## AgAu3 [Cmmm]
PBEsol results
remark: doubtful
density of states N(E) averaged over approximately EF ± 0.4 eV: 0.271 states/eV per atom

## BiSnAu2In [C2/m]
MACE-MPA-0 (machine-learned potential) results
lowest Γ-point phonon frequency excluding acoustic modes (imaginary reported as negative): 24.92 cm⁻¹

## Zn2Cd3Mg3O8 [Amm2], neutral V_Cd (site 1 of 2), 32 atoms per supercell, pure elements as reference
r2SCAN results
defect formation energy: 3.82 eV

## Ga4RhLaGe2 [P4/mmm]
r2SCAN results
incompressibility: 93 GPa

## Zr4BN2 [P21/m], neutral V_N, calculated in a cell of 28 atoms
r2SCAN results
density of states N(E) averaged over approximately EF ± 0.4 eV: 0.437 states/eV per atom

## Cs2AlH5 [P4/mmm]
HSE06 results
calculated band gap: 3.16 eV

## ordered Si1.5Sn0.5C [P3m1], B_C (site 2 of 4), 1 of 12 replaced
MACE-MPA-0 (machine-learned potential) results
energy of substitution: -0.10 eV

## CsBrF [I4/mmm]
r2SCAN results
Voigt–Reuss–Hill shear modulus: 7.90 GPa
Young's modulus (Voigt–Reuss–Hill average): 20.98 GPa
single-crystal elastic constant C11: 26.78 GPa
single-crystal elastic constant C12: 14.61 GPa
single-crystal elastic constant C13: 12.66 GPa
single-crystal elastic constant C33: 56.02 GPa

## Zr3HfO8 [Pmm2], N substituting for O (site 1 of 6), 6.25% N
MS2 results
calculated maximum gap around the Fermi energy: 1.902 eV
calculated highest occupied to lowest unoccupied eigenvalue gap: 1.902 eV

## Ag3RbSe2 [C2/m]
HSE06 results
formation energy from the elements: -0.52 eV/atom

## CuPd2 [I4/mmm], Ag_Cu, 1 of 9 replaced
LDA results
remark: doubtful: it includes the strain energy of another functional's geometry
energy of substitution: 0.48 eV

## PdMnO4 [C2/m]
mTASK results
remark: not the ground state
net spin moment: 0.50 μB/atom